Computed values

HISS+SOC gives monoclinic AgZnInS$_{3}$ [No. 8] a calculated smallest direct gap of 2.130 eV.